Computed values

* BiBaK, slab model of the (11-20) surface, ca. 12 Å thick, outermost potassium exchanged for rubidium: PBEsol nearest-neighbor distance averaged over all atoms 3.513 angstrom, thickness between the outermost atoms 9.394 angstrom, distance from a substituent to the closest unsubstituted atom of the slab 3.863 angstrom
* RhAsP (P21/c), (001) surface, 11.0 Å film: HSE06 work function 4.99 eV
* Sc4Ru3Co (I4/mmm), (100) surface, 4.4 Å film: PBEsol magnetic moment per atom 0.23 μB/atom
* Al4Si (I4/m), (001) surface, 14.1 Å film: LDA (remark: doubtful: it includes the strain energy of another functional's geometry) surface energy per unit area 1.02 J/m²
* MnCoFe6Ni16 (Cmmm): r²SCAN V/N 11.0 Å³/atom
* CoTaGe (No. 215): PBEsol enthalpy of formation -0.15 eV/atom
* cesium calcium iodide (CsCaI3) (No. 63), point defect Se_I (5-fold site), sublattice concentration 1/18: HSE06 calculated maximum gap around the Fermi energy 2.744 eV, calculated HOMO-LUMO gap 1.793 eV, M_tot per cell 1 Bohr magnetons, highest spin magnetic moment among all atomic sites 0.729 Bohr magnetons
* RuTa2CN2 (No. 6): vdW-DF electronic density of states near the Fermi level (within about 0.4 eV) 0.542 states/eV per atom
* L12 Cu3Ag: HSE06 (remark: doubtful: it includes the strain energy of another functional's geometry) enthalpy of formation 0.07 eV/atom
* C15 Co2Nb, point defect Ag_Co, sublattice concentration 1/16: PBEsol electronic density of states near the Fermi level (within about 0.4 eV) 1.487 states/eV per atom
* In2Ba3As2P2 (No. 8): HSE06 V/N 31.0 Å³/atom
* Sr3Ag8In3 (C2/m), Zn substituting for In (next to 6 Ag and 2 In), 1 in 6: HSE06 electronic density of states near the Fermi level (within about 0.4 eV) 0.382 states/eV per atom